First-principles data

Q: What does DFT (LDA) give for the (100) face of CaAuInGa in C2/m (thickness t = 10.4 Å) (remark: doubtful)?
A: The density of states N(E) averaged over approximately EF ± 0.2 eV is 0.393 states/eV per atom.

Task: estimate the optB88-vdW result for the (11-20) face of Hf4AlC2Te in P-6m2 (thickness t = 6.7 Å) (remark: doubtful: it includes the strain energy of another functional's geometry).
Answer: specific surface energy 1.9 J m-2